Simulation summary

HISS gives oxygen vacancy near the a-SiO2/a-InGaZnO4 interface (interface 2, depth 1.2 Å into a-InGaZnO4, 3 indium neighbors) (remark: one site in one model; shallow levels aren't counted; includes a wider rearrangement of the stack; a lower structure may be missing) an equilibrium charge state for EF = E_VBM of a-InGaZnO4 of 2 e and a stable charge state with the Fermi level at the conduction band minimum of a-InGaZnO4 of 0.00 e. LDA predicts that Zn- and W-codoped o-ZrO2 (Pca2₁), Zn at 3.12% and W at 3.12% of the cation sublattice (0 GPa, Zr30ZnWO64 quasirandom supercell, single configuration) (remark: not checked against measurements) has a calculated VBM–CBM gap (counting any defect levels) of 2.5 eV. harmonic transition-state theory on optB88-vdW//rev-vdW-DF2 gives the reaction tmeda* + O* → CH3N(CH3)CH2CHN(CH3)CH3* + OH* on Co(0001) (tmeda: tetramethylethylenediamine) (remark: the same calculation in rev-vdW-DF2 missed its lab check on barriers; a lower path, on which other bonds change too, may exist) a common logarithm of the rate constant of the forward reaction in s⁻¹ per site, at 200 °C and unit coverages of -1.5, a common logarithm of the rate constant of the forward reaction in s⁻¹ per site, at 300 °C and unit coverages of 1.0, a common logarithm of the rate constant of the forward reaction in s⁻¹ per site, at 400 °C and unit coverages of 2.8 and a 300 °C reverse rate constant per site at unit coverages, log10(k/s⁻¹) of 1.9. r2SCAN predicts that the asymmetric 46.8° grain boundary (1 -12 8)/(14 -3 2) (Σ19) in CsCl-type NiAl has an interface excess volume per area of 0.37 Å, a nearest-neighbour Al–Al spacing (minimum) of 2.54 Å, a shortest aluminum-nickel distance of 2.30 Å and a nearest-neighbour Ni–Ni spacing (minimum) of 2.33 Å. r2SCAN+rVV10 predicts that one Al atom on free-standing monolayer 1H-MoS2 with two neighbouring empty S columns (at the transition state for passing through) has a distance from the sheet's mid-plane of 0.09 Å, an Al Bader charge of 1.52 e, an atomic moment of aluminum by Hirshfeld analysis of 0.01 μB, a total magnetization of 1 μB, a distance of closest approach between Al and S atoms of 2.32 Å and a distance of closest approach between Al and Mo atoms of 2.38 Å. DD-PBE0 on HSE06 geometries gives Mg on Si's site next to P on Si's site in alpha-quartz SiO2 (P3221) (charge 0, spin 1/2, about C1 symmetry, nucleus: P with 4 O at 1.48 to 1.55 Å, part of the defect, 4.16 Å from the atom with the most spin) (remark: HSE06, which gave the structure, may spread the hole too far; the isotropic part lacks core polarization) a ³¹P isotropic hyperfine interaction a_iso of -0.06 MHz and a dipolar ³¹P hyperfine coupling T (A∥ = A_iso + 2T) of 0.42 MHz. LAK on r2SCAN geometries gives an O atom (bonded to 1 In and 2 Ga; 3.37 Å from the defect) at an O vacancy (charge 0; the missing O was bonded to 1 In and 2 Ga; nearest metals Ga at 1.6 Å, Ga at 1.6 Å, In at 2.1 Å, Zn at 3.2 Å and In at 3.2 Å) in amorphous In-Ga-Zn oxide (In:Ga:Zn = 2:1:1) (remark: such values missed their lab check; a learned potential made the glass; the sign means little, as η is near 1) a ¹⁷O quadrupole coupling constant (C_Q) of 4.65 MHz. PBEsol gives wz-AlN with a cation-site Sc concentration of 25% (+1% biaxially strained (0001) film, disorder represented by a single Al36Sc12N48 SQS, concerted polarization flip through the flat-layered hexagonal structure) a Psp (half the switching charge along c) of 108.8 μC/cm². r2SCAN gives a Zn atom (bonded to 4 O; 3.64 Å from the defect) at an O vacancy holding two H (charge +2; as one H on metal and a hydroxyl; the missing O was bonded to 2 Ga and 1 Zn; nearest metals Ga at 1.8 Å, Zn at 1.9 Å, Ga at 2.0 Å, Ga at 3.2 Å and Ga at 3.4 Å) in non-crystalline In–Ga–Zn oxide with [In]:[Ga]:[Zn] = 1:1:4 (remark: not checked against measurements; a learned potential made the glass; without the cell's charged background, about 0.2 eV higher per unit of positive charge; with the core hole its sign may differ) a Zn 1s BE shift (initial state only) vs. mean Zn BE of the defect-free film of 0.01 eV and an initial-state zinc 1s core-electron binding energy minus that of the same atom without the defect of 0.08 eV. ωB97M-V//PBE0-D3(BJ) gives the gas-phase reaction Mg(NHtBu)2 → Mg(NH2)(NHtBu) + Me2C=CH2 (remark: not checked against measurements) a ΔH(298 K) of reaction of 61.4 kJ/mol, a reaction free energy at 298 K and 1 bar of 4 kJ/mol, a reaction free energy at 500 K and 1 bar of -37 kJ/mol and a reaction free energy at 700 K and 1 bar of -79 kJ/mol. r2SCAN molecular dynamics predicts that one impact of a neutral 25 eV F atom on clean Cu(111) (0° off normal, aimed 0.1 Å from the uppermost Cu, initial line of flight 0.10 Å from top Cu and 1.36 Å from Cu at depth 2.1 Å, T_sub = 0 K) (remark: the pseudopotentials make the closest collision's repulsion too low; one trajectory, not a mean) has a kinetic energy of the retained atoms at the end of the 173 fs run of 4.52 eV, a final potential energy gain after 173 fs of 9.23 eV and an energy dissipated by the damping representing the surrounding solid by the end of the 173 fs run of 4.76 eV. optB88-vdW//rev-vdW-DF2 gives SiHN(CH3)2* → SiN(CH3)2* + H* on the Si-terminated NbSi2(10-12) surface (remark: not checked against measurements) a reaction energy with each species adsorbed separately of -0.23 eV.